DFT results

the CuPt$_{7}$(1 1 0) surface (Fm$\bar{3}$m) was studied in r2SCAN, where its work function equals 5.26 eV.
Within r2SCAN, the Ga$_{3}$Mg$_{3}$Li(1 1 4) surface (Cmcm) is found to have a work function of 3.84 eV.
the Ga$_{3}$Os(1 1 1) surface (P4$_{2}$/mnm) was studied in r2SCAN, where its work function equals 4.36 eV.
the Cd$_{2}$PdLa(1 3 0) surface (Cmcm) was studied in r2SCAN+rVV10, where its work function equals 3.66 eV.
Within r2SCAN, the Bi$_{3}$Cd$_{4}$Rb(0 0 1) surface (P4/mmm) is found to have a work function of 2.05 eV.
Within r2SCAN, the (015) surface of Ni2Rh (Immm) is found to have a work function of 4.66 eV.
Within r2SCAN, the Ir$_{3}$NiSi$_{2}$(1 1 2) surface (P$\bar{4}$m2) (non-spin-polarized) is found to have a work function of 5.10 eV.
the NiNdGe$_{2}$(1 1 0) surface (Cmcm) (non-spin-polarized) was studied in r2SCAN, where its work function equals 3.16 eV.
Within r2SCAN, the LiGeSbTe$_{3}$(0 1 0) surface (Imm2) is found to have a work function of 4.71 eV.
Within r2SCAN, the (210) surface of CuS2 (Pa-3) is found to have a work function of 5.40 eV.
the SnRhLa$_{3}$(1 0 1) surface (Pnma) was studied in r2SCAN, where its work function equals 2.52 eV.
Within r2SCAN, the PtNi$_{4}$La(0 4 1) surface (Cmmm) is found to have a work function of 3.75 eV.